With HSE06, we obtain for an interstitial zinc atom (Zn_i) in cubic ordered In0.25Al0.75As [No. 215] (ordered alloy) a distance from the Zn atom to its nearest neighbour, As (charge +2) of 2.46 Å and a distance from the Zn atom to its nearest neighbour, Al (charge 0) of 2.58 Å.